DFT results

hybrid DFT (HSE06) gives a neutral vacancy on the Ca sublattice (V_Ca) in CaRh2GaGe (space group I4mm, tetragonal) (simulation box of 25 atoms) a density of states within about 0.4 eV of the Fermi energy of 0.346 states/eV per atom.
DFT-LDA gives S-site Br (Br_S) in GeS2 (space group I-42d, tetragonal) (1 of 32 replaced) a total spin magnetic moment of the cell of 1 μ_B and a largest atomic spin magnetic moment of 0.165 μ_B.
hybrid DFT (HSE06) predicts that Cd3ZnTe4(010) (space group Pmc2_1, orthorhombic) (film thickness 15.6 Å) has a calculated minimum direct energy gap of 1.968 eV.
DFT (PBEsol) gives a (110) film of LaZrPd2 (slab thickness of about 7 Å, indexed in the ordered cell, La atoms nearest the surface replaced with Sc) an average nearest-neighbour interatomic distance of 2.792 angstrom, a thickness d from the bottommost to the topmost atom of 4.638 angstrom and a distance from a substituted site to the nearest host atom in the film of 3.146 angstrom.
DFT (r2SCAN) gives ZrTi3C2Se2 (space group P3m1) a formation energy of -1.28 eV/atom.
SevenNet-l3i5 (machine-learned potential) gives Rb2SbF5(001) (space group Cmcm, orthorhombic) (film thickness 6.8 Å) a γ_surf of 0.21 J/m^2.
hybrid DFT (HSE06) predicts that the (11-20) surface of In3Al2Sb5 (space group R3m) (6.8 Å film) has a calculated band gap Eg of 0.68 eV.
DFT (PBEsol) gives the (10-10) surface of Zr3PdAu2Zn3 (space group P-62m) (6.4 Å film) an average nearest-neighbour interatomic distance of 2.674 angstrom, a slab thickness between the outermost nuclei of 4.560 angstrom and a minimum atomic pair distance r_min of 2.625 angstrom.
N12 predicts that Ti2Ru3Al(110) (space group P4/mmm, tetragonal) (film thickness 8.6 Å) has a density of states within about 0.2 eV of the Fermi energy of 0.731 states/eV per atom.
DFT (r2SCAN) predicts that Ta2NbSi3C6 (space group P3m1, trigonal) has a density of states within about 0.4 eV of the Fermi energy of 0.193 states/eV per atom.
DFT (r2SCAN) gives Au substituting for Ga in delafossite CuGaO2 (space group R-3m) (14.3% Au) a total spin magnetic moment of the cell of 2 μ_B and a largest atomic spin magnetic moment of 0.796 μ_B.
DFT (r2SCAN) predicts that a (010) film of CaAuZn2 (about 10 Å thick (on the ordered crystal's own axes), with Sr for the outermost Ca) has a work function Φ of 2.35 eV.